r2SCAN run on ScMg3Rh4 [R-3m, rhombohedral] finished: N(EF) = 0.43 per eV per atom
r2SCAN run on ScFe6Al6 [Immm, orthorhombic] finished: magnetization = 0.76 T, spin polarization ratio at the Fermi level = 1 %